Calculated properties

formula  space group  case  theory  result
hexagonal NiB  P63/mmc  -  PBEsol+DMFT  largest lasting moment of a d shell in the paramagnet 0.058 μB; largest instantaneous moment of a d shell 1.042 μB; mass enhancement of the quasiparticles 1.238
TiAg3  P63/mmc  -  PBEsol+DMFT  largest lasting moment of a d shell in the paramagnet 0.968 μB; largest instantaneous moment of a d shell 1.890 μB; mass enhancement of the quasiparticles 1.743
orthorhombic Sc2TiN3  Immm  -  PBEsol+DMFT  largest lasting moment of a d shell in the paramagnet 0.067 μB; largest instantaneous moment of a d shell 1.363 μB; mass enhancement of the quasiparticles 1.101
stannite Cu2MnSnS4  I-42m  +0.5% isotropic strain within the (110) plane  PBEsol+DMFT  largest lasting moment of a d shell in the paramagnet 4.468 μB; largest instantaneous moment of a d shell 4.515 μB
β-MoGe2  -  -3.6% [100] uniaxial strain  PBEsol+DMFT  largest lasting moment of a d shell in the paramagnet 0.088 μB; largest instantaneous moment of a d shell 1.710 μB; mass enhancement of the quasiparticles 1.078
tetragonal Ti5Fe  P4/mmm  -  PBEsol+DMFT  largest lasting moment of a d shell in the paramagnet 0.294 μB; largest instantaneous moment of a d shell 1.698 μB; mass enhancement of the quasiparticles 1.250
orthorhombic MgTi2Ta  Cmmm  -  PBEsol+DMFT  largest lasting moment of a d shell in the paramagnet 0.293 μB; largest instantaneous moment of a d shell 1.707 μB; mass enhancement of the quasiparticles 1.220
tetragonal Sr2Li2CoO2S2  I4/mmm  -  PBEsol+DMFT  largest lasting moment of a d shell in the paramagnet 2.804 μB; largest instantaneous moment of a d shell 2.850 μB
monoclinic MgNbVO2F8  Cm  +3.6% [100] uniaxial strain  PBEsol+DMFT  largest lasting moment of a d shell in the paramagnet 0.035 μB; largest instantaneous moment of a d shell 1.374 μB
tetragonal FeRh3AlGa  I4/mmm  -  PBEsol+DMFT  largest lasting moment of a d shell in the paramagnet 2.993 μB; largest instantaneous moment of a d shell 3.115 μB
cubic LiTiPdGa  F-43m  -  PBEsol+DMFT  largest lasting moment of a d shell in the paramagnet 0.044 μB; largest instantaneous moment of a d shell 1.661 μB
monoclinic Ca3CoC4  C2/m  +1% biaxial strain in (100), no Poisson relaxation  PBEsol+DMFT  largest lasting moment of a d shell in the paramagnet 0.438 μB; largest instantaneous moment of a d shell 1.379 μB; mass enhancement of the quasiparticles 1.856